First-principles data

* O3 Pb1 Tc1 in Imma: r²SCAN net magnetic moment 0.00 μB per atom
* O7 Se1 Te2 (1 1 0) surface in Pmn21: r²SCAN+D4 surface energy 0.42 J/m²
* LiSr3Pd in P-1: r²SCAN net magnetic moment 0.00 μB per atom
* B1 lanthanum antimonide, hydrogen at an interstitial site: r²SCAN+rVV10 binding energy of one added H atom -0.75 eV, volume that one added H atom takes up -0.9 Å³, change of the cell's net moment with one H atom added 0.00 μB
* C7 Ga1 Si4 V20 in Cmm2: r²SCAN formation energy -0.53 eV per atom
* Al1 Ba1 Ga1 S4 in P4/nbm: r²SCAN+rVV10 bulk modulus 37 GPa
* NiAs-type magnesium telluride in P63/mmc, arsenic substitutional on tellurium: the study of a defect (r²SCAN+rVV10, against HSE06's band edges, with one trapped carrier's self-interaction removed) defect's formation energy in mid-gap, under the growth that favours it 0.51 eV
* N5 Ti4 (1 0 0) surface in I4/m: r²SCAN+rVV10 work function 4.33 eV
* β-nickel oxalate: r²SCAN+U largest atomic moment 1.70 μB, magnetisation 0.00 T, lead of parallel spins over the best other order -18 meV per magnetic atom
* Mo3 N2 (10-14) surface in R-3m: PBEsol surface energy 2.91 J/m²
* Mn1 O5 V2 (0 1 0) surface in Cmcm: r²SCAN+U+rVV10 ionization potential 6.18 eV
* WFe2 Laves phase (10-10) surface: r²SCAN work function 4.51 eV
* defect chalcopyrite CdGa2Te4 in I-4: r²SCAN energy of the cheapest swap of two unlike atoms 0.38 eV
* Ge1 Hg1 S1 in P21/m: HSE06 calculated band gap 0.51 eV
* Ba16 Hf7 O32 W1 in P4/mmm: PBEsol largest atomic moment 0.65 μB, magnetisation 0.00 T, lead of parallel spins over the best other order -38 meV per magnetic atom
* Ge2 N6 Sr5 in C2/c: the study of doping limits (r²SCAN, against HSE06's band edges) n-type doping limit below the conduction-band bottom -0.37 eV, p-type doping limit above the valence-band top 0.93 eV, lower doping limit -0.37 eV